r2SCAN gives Al2 C2 Cr3 V1 [P3m1] a carbon 2p occupation number per atom of 3.2 and a barycentre of the filled part of the C 2p band referenced to the Fermi energy of -4.89 eV.

r2SCAN+rVV10 predicts that Br6 Na1 Sc1 Sn1 [P3̄1c] has a scandium 3d occupation number per atom of 1.5, a tin 5s occupation number per atom of 1.9, an occupied Sn 5s band center relative to the valence band maximum of -5.14 eV, a tin 5p occupation number per atom of 1.4, a bromine 4p occupation number per atom of 5.5 and an occupied Br 4p band center relative to the valence band maximum of -2.33 eV.

r2SCAN gives Ni1 Rh6 W1 [C2/m] a tungsten 5d occupation number per atom of 4.7, a barycentre of the filled part of the W 5d band referenced to the Fermi energy of -3.52 eV, a nickel 3d occupation number per atom of 8.8, a barycentre of the filled part of the Ni 3d band referenced to the Fermi energy of -1.71 eV, a rhodium 4d occupation number per atom of 8.2 and a barycentre of the filled part of the Rh 4d band referenced to the Fermi energy of -3.17 eV.

r2SCAN predicts that Al1 Si1 Y2 [P2₁/m] has an yttrium 4d occupation number per atom of 2.1, a barycentre of the filled part of the Y 4d band referenced to the Fermi energy of -1.66 eV, an aluminum 3p occupation number per atom of 2.3, a barycentre of the filled part of the Al 3p band referenced to the Fermi energy of -2.15 eV, a silicon 3p occupation number per atom of 3.1 and a barycentre of the filled part of the Si 3p band referenced to the Fermi energy of -2.53 eV.

r2SCAN+U predicts that gamma-Ti₃O₅ has a titanium 3d occupation number per atom of 2.0, an occupied Ti 3d band center relative to the valence band maximum of -4.67 eV, an oxygen 2p occupation number per atom of 5.0 and an occupied O 2p band center relative to the valence band maximum of -5.54 eV.

r2SCAN gives TaFeCoGa [F-43m] a gallium 4s occupation number per atom of 1.1, a barycentre of the filled part of the Ga 4s band referenced to the Fermi energy of -8.05 eV, a gallium 4p occupation number per atom of 2.7 and a barycentre of the filled part of the Ga 4p band referenced to the Fermi energy of -3.97 eV.

r2SCAN+rVV10 predicts that As2 Ge1 Sr1 [C2/c] has a germanium 4s occupation number per atom of 1.3, an occupied Ge 4s band center relative to the valence band maximum of -9.38 eV, a germanium 4p occupation number per atom of 2.5, an arsenic 4s occupation number per atom of 1.7, an occupied As 4s band center relative to the valence band maximum of -10.31 eV and an arsenic 4p occupation number per atom of 4.0.

r2SCAN gives Co1 O1 Se1 Sr1 [P6₃mc] a cobalt 3d occupation number per atom of 7.4, an occupied Co 3d band center relative to the valence band maximum of -2.30 eV, an oxygen 2p occupation number per atom of 5.3, an occupied O 2p band center relative to the valence band maximum of -2.95 eV, a selenium 4p occupation number per atom of 5.1 and an occupied Se 4p band center relative to the valence band maximum of -2.97 eV.

r2SCAN gives Ga3 O20 P6 Rb1 [C222₁] a phosphorus 3p occupation number per atom of 1.1, an occupied P 3p band center relative to the valence band maximum of -5.32 eV, an oxygen 2p occupation number per atom of 5.0 and an occupied O 2p band center relative to the valence band maximum of -2.76 eV.

r2SCAN predicts that Cd2 Li14 O9 [P3̄] has a cadmium 4d occupation number per atom of 10, an occupied Cd 4d band center relative to the valence band maximum of -6.67 eV, an oxygen 2p occupation number per atom of 5.4 and an occupied O 2p band center relative to the valence band maximum of -1.31 eV.

r2SCAN gives LaNi5Cu7 [Imm2] a copper 3d occupation number per atom of 9.7 and a barycentre of the filled part of the Cu 3d band referenced to the Fermi energy of -3.03 eV.

r2SCAN predicts that Ga1 Pt5 Zn2 [Pbam] has a gallium 4p occupation number per atom of 2.5 and a barycentre of the filled part of the Ga 4p band referenced to the Fermi energy of -4.53 eV.

r2SCAN predicts that Pd4SbAs [Cmc21] has an arsenic 4s occupation number per atom of 1.7, a barycentre of the filled part of the As 4s band referenced to the Fermi energy of -11.50 eV, an arsenic 4p occupation number per atom of 3.4 and a barycentre of the filled part of the As 4p band referenced to the Fermi energy of -4.28 eV.

r2SCAN predicts that Al1 Cu2 Y6 [Immm] has an yttrium 4d occupation number per atom of 2.1, a barycentre of the filled part of the Y 4d band referenced to the Fermi energy of -1.35 eV, a copper 3d occupation number per atom of 9.7, a barycentre of the filled part of the Cu 3d band referenced to the Fermi energy of -3.40 eV, an aluminum 3p occupation number per atom of 2.6 and a barycentre of the filled part of the Al 3p band referenced to the Fermi energy of -1.63 eV.

r2SCAN gives Ni5 Pt2 Sb1 [Fmmm] an antimony 5p occupation number per atom of 3.6 and a barycentre of the filled part of the Sb 5p band referenced to the Fermi energy of -5.45 eV.

r2SCAN predicts that La3 Ru2 Y1 [C2/m] has a lanthanum 5d occupation number per atom of 2.2, a barycentre of the filled part of the La 5d band referenced to the Fermi energy of -1.77 eV, a lanthanum 4f occupation number per atom of 0.2, a barycentre of the filled part of the La 4f band referenced to the Fermi energy of -1.72 eV, an yttrium 4d occupation number per atom of 1.8 and a barycentre of the filled part of the Y 4d band referenced to the Fermi energy of -1.58 eV.

r2SCAN+U gives Sr2Fe(CO3)F5 [P21/c] an iron 3d occupation number per atom of 5.5, an occupied Fe 3d band center relative to the valence band maximum of -6.02 eV, a carbon 2p occupation number per atom of 1.4, an occupied C 2p band center relative to the valence band maximum of -5.70 eV, an oxygen 2p occupation number per atom of 4.8 and an occupied O 2p band center relative to the valence band maximum of -2.91 eV.

r2SCAN predicts that Bi1 Ho3 Na4 O8 [R3̄m] has a holmium 5d occupation number per atom of 1.3, an occupied Ho 5d band center relative to the valence band maximum of -3.14 eV, a bismuth 6s occupation number per atom of 1.7, an occupied Bi 6s band center relative to the valence band maximum of -8.17 eV, a bismuth 6p occupation number per atom of 1.4 and an occupied Bi 6p band center relative to the valence band maximum of -4.13 eV.

r2SCAN+rVV10 predicts that C10H16MoN6 [P-1] has a hydrogen 1s occupation number per atom of 0.6 and an occupied H 1s band center relative to the valence band maximum of -7.18 eV.

r2SCAN+U gives cubic MnZrF₆ a manganese 3d occupation number per atom of 5.1, an occupied Mn 3d band center relative to the valence band maximum of -1.31 eV, a zirconium 4d occupation number per atom of 1.5, an occupied Zr 4d band center relative to the valence band maximum of -5.12 eV, a fluorine 2p occupation number per atom of 5.6 and an occupied F 2p band center relative to the valence band maximum of -4.14 eV.

r2SCAN predicts that La1 S2 Sc1 [R3m] has a lanthanum 5d occupation number per atom of 2.2, a lanthanum 4f occupation number per atom of 0.2, a barycentre of the filled part of the La 4f band referenced to the Fermi energy of -2.86 eV, a scandium 3d occupation number per atom of 1.8, a barycentre of the filled part of the Sc 3d band referenced to the Fermi energy of -3.59 eV and a sulfur 3p occupation number per atom of 4.6.

r2SCAN gives Ga4 Lu1 Ni1 [Cmcm] a lutetium 5d occupation number per atom of 2.3, a barycentre of the filled part of the Lu 5d band referenced to the Fermi energy of -3.20 eV, a lutetium 4f occupation number per atom of 14, a barycentre of the filled part of the Lu 4f band referenced to the Fermi energy of -5.36 eV, a nickel 3d occupation number per atom of 8.9 and a barycentre of the filled part of the Ni 3d band referenced to the Fermi energy of -2.49 eV.

r2SCAN+rVV10 predicts that Ba1 La1 Mn1 Te4 [P2₁/m] has a barium 5p occupation number per atom of 6.0, an occupied Ba 5p band center relative to the valence band maximum of -13.63 eV, a lanthanum 5d occupation number per atom of 1.9, a lanthanum 4f occupation number per atom of 0.2, an occupied La 4f band center relative to the valence band maximum of -1.60 eV and a manganese 3d occupation number per atom of 5.5.

r2SCAN+rVV10 predicts that Pa1 Sc1 Te4 Tl2 [P2/m] has a protactinium 5f occupation number per atom of 1.9, a barycentre of the filled part of the Pa 5f band referenced to the Fermi energy of -0.87 eV, a tellurium 5s occupation number per atom of 1.7, a barycentre of the filled part of the Te 5s band referenced to the Fermi energy of -11.78 eV, a tellurium 5p occupation number per atom of 4.4 and a barycentre of the filled part of the Te 5p band referenced to the Fermi energy of -3.31 eV.